defective BaZrO<sub>3</sub> in the perovskite structure with 1 O vacancy and 1 Zr-site Ba per 8 f.u. (lowest-energy config. found, stress = 0, SG P1, pseudocubic a ≤ b ≤ c) was studied in r²SCAN+rVV10 (remark: this method missed its lab check; the cell is polar, so this may be a frozen ferroelectric's response), where its soft-mode frequency along a equals 36 cm-1, its soft-mode frequency along b equals 36 cm-1, its soft-mode frequency along c equals 36 cm-1, its soft-mode share of the ionic permittivity along a equals 0.14, its soft-mode share of the ionic permittivity along b equals 0.14 and its soft-mode share of the ionic permittivity along c equals 0.27. perovskite SrZrO3 with 4 Sn for Zr in 8 formula units (one quasi-random cell, stress-free, space group P-1, pseudocubic axes a ≤ b ≤ c) was studied in r²SCAN+rVV10 (remark: this method missed its lab check), where its soft-mode frequency along a equals 145 cm-1, its soft-mode frequency along b equals 144 cm-1, its soft-mode frequency along c equals 237 cm-1, its soft-mode share of the ionic permittivity along a equals 0.19, its soft-mode share of the ionic permittivity along b equals 0.17 and its soft-mode share of the ionic permittivity along c equals 0.14. (Sc, F) co-substituted perovskite BaZrO<sub>3</sub> (1 Sc on Zr sites and 1 F on O sites per 8 formula units) (Pm-symmetry configuration, lowest in energy of those found, stress σ = 0, pseudocubic directions with c ≥ b ≥ a) was studied in LDA (remark: the same calculation in r2SCAN+rVV10 missed its lab check; the cell is polar, so this may be a frozen ferroelectric's response), where its soft-mode frequency along a equals 113 cm-1, its soft-mode frequency along b equals 108 cm-1, its soft-mode frequency along c equals 124 cm-1, its soft-mode share of the ionic permittivity along a equals 0.33, its soft-mode share of the ionic permittivity along b equals 0.51 and its soft-mode share of the ionic permittivity along c equals 0.19. Within r²SCAN+rVV10, perovskite BaZrO<sub>3</sub> with 2 substitutional N_O and 1 V_O in 8 formula units (Pm-symmetry configuration, lowest in energy of those found, stress σ = 0, pseudocubic directions with c ≥ b ≥ a) (remark: this method missed its lab check; functionals disagree on whether it's polar) is found to have a soft-mode frequency along a of 131 cm-1, a soft-mode frequency along b of 209 cm-1, a soft-mode frequency along c of 103 cm-1, a soft-mode share of the ionic permittivity along a of 0.17, a soft-mode share of the ionic permittivity along b of 0.19 and a soft-mode share of the ionic permittivity along c of 0.33.